Crystal, Space group, Theory, Result
BeGa2Te3Se, P1, PBEsol, transverse wave speed c_T in a polycrystalline solid 2.168 km s⁻¹; Debye temperature derived from elastic moduli 240.5 K
RaSrBr4, R-3m, PBEsol, theoretical band gap 4.08 eV